tetragonal MoPt₉In₂ intermetallic in P4/mmm, #123, Zn_Pt center (site 3 of 4), 1/18 substitution
functional: optB86b-vdW
remark: doubtful: it includes the strain energy of another functional's geometry
substitutional energy: 0.04 eV

Sc3Cu4Si2 in P-62m
functional: MACE-MPA-0 (machine-learned potential)
formation enthalpy: -0.53 eV per atom

tetragonal Sc₅SiTe₄ in I4/m, #87, (100) slab, 13.6 Å slab
functional: r2SCAN meta-GGA
surface energy σ: 0.86 J/m^2

monoclinic In₇GaAs₅Sb₃ in Pm, #6, Ge_As center (site 4 of 5), 1/10 substitution
functional: HSE06 hybrid DFT
substitutional energy: 1.35 eV

tetragonal cesium lithium magnesium sulfide CsLiMgS₂ in I4̄m2, #119, V_Li⁰ center, 25-atom supercell, elemental reference states
functional: HSE06 hybrid DFT
remark: doubtful: it includes the strain energy of another functional's geometry
E_form: 4.05 eV

AgCu2PS4 in Pmn21, Zr substituting for Ag, 1 in 4
functional: HSE06 hybrid DFT
calculated maximum gap around the Fermi energy: 0.826 eV
calculated HOMO-LUMO gap: 0.746 eV
M_tot per cell: 1 μB
largest single-site spin moment (m_max): 0.315 μB

Mg3Zn8Al in Cm
functional: r2SCAN meta-GGA
D(E) averaged from about 0.4 eV below to about 0.4 eV above EF: 0.264 states/eV per atom

orthorhombic silver chromium gallium fluoride Ag₂CrGaF₈ in Cmmm, #65, (010) slab, 11.4 Å slab
functional: HISS
EA: 3.68 eV

Rh5CuAl4 in P4/mmm, (110) surface, 8.4 Å film
functional: HSE06 hybrid DFT
remark: doubtful: it includes the strain energy of another functional's geometry
surface energy σ: 2.18 J/m^2

tetragonal In₃Ga₂As₂Sb₃ in I4̄m2, #119, (100) slab, 4.4 Å slab
functional: HISS
calculated bandgap: 1.17 eV

WPd3 in Pmmn, (100) surface, 9.0 Å film
functional: SevenNet-0 (machine-learned potential)
surface energy σ: 1.98 J/m^2

Mg6CrWN8 in Cm
functional: PET-OMat-S+D3(BJ) (machine-learned potential)
formation enthalpy: -0.92 eV per atom

W3Mo3Cr2N8 in P3m1, C substituting for N (site 8 of 8), 12.5% C
functional: rev-vdW-DF2
D(E) averaged from about 0.4 eV below to about 0.4 eV above EF: 0.466 states/eV per atom

orthorhombic Bi₂S₂Se in Immm, #71, (010) slab, 13.8 Å slab
functional: HSE06 hybrid DFT
calculated bandgap: 1.53 eV

monoclinic magnesium cadmium mercury sulfide Mg₃Cd₂HgS₆ in Cm, #8, V_Cd⁰ center (site 2 of 2), periodic cell with 36 atoms
functional: optB88-vdW
remark: doubtful: the moment doesn't fit the electron count, so bands are partly filled on this k-mesh
M_tot per cell: 1.893 μB
largest single-site spin moment (m_max): 0.354 μB

trigonal lead zinc telluride PbZnTe₂ in P3m1, #156, ultrathin sheet, 1L
functional: rVV10
me*: 0.11 m₀

BaSrGa2Al2 in P4mm, neutral Ga vacancy (site 1 of 2), 24-atom cell, from the pure elements
functional: r2SCAN meta-GGA
E_form: 2.25 eV

Rh3BSn in P4/mbm, (100) surface, 11.4 Å film
functional: r2SCAN+SOC
D(E) averaged from about 0.2 eV below to about 0.2 eV above EF: 0.411 states/eV per atom

orthorhombic SrLaCo intermetallic in Cmcm, #63, (001) slab, 3.9 Å slab
functional: SevenNet-0 (machine-learned potential)
surface energy σ: 0.41 J/m^2

tetragonal platinum silver telluride Pt₄AgTe₈ in I4̄m2, #119, Cl_Te center (4-fold site), 1/16 substitution
functional: HSE06 hybrid DFT
remark: doubtful: it includes the strain energy of another functional's geometry
substitutional energy: 0.14 eV

TaNbCN in P63mc, neutral N vacancy, 32-atom cell
functional: HSE06 hybrid DFT
D(E) averaged from about 0.4 eV below to about 0.4 eV above EF: 0.249 states/eV per atom

tetragonal niobium vanadium silicide Nb₂VSi₂ in P4/mbm, #127
functional: HISS
calculated bandgap: 0.00 eV

hexagonal Co₂Al₅ intermetallic in P6₃/mmc, #194, Cu_Al center (next to 6 Al and 6 Co), 1/20 substitution
functional: DFT-LDA
D(E) averaged from about 0.4 eV below to about 0.4 eV above EF: 0.388 states/eV per atom

orthorhombic CoPtGeSi in Pmc2₁, #26, Ga_Co center, 1/8 substitution
functional: rev-vdW-DF2
D(E) averaged from about 0.4 eV below to about 0.4 eV above EF: 0.308 states/eV per atom